DFT results

Rb₂HfBr₆ (Fm3̄m) / PBE / formation energy -1.65 eV atom⁻¹
ThNI (P4/nmm) / optB88-vdW / formation energy -1.93 eV atom⁻¹
Cs2MgSn4 (F-43m) / r2SCAN / V/N 41.7 A^3/atom
Fe2RhAl2 (Cmmm) / r2SCAN (remark: the magnetic order is undecided) / magnetization M 0.00 μB per atom